## Rb$_{2}$Pa$_{2}$PuTe$_{6}$ (space group C2/m)
r2SCAN+rVV10 results
magnetic polarization J: 0.21 T
DOS spin polarization at E$_{F}$: 100 %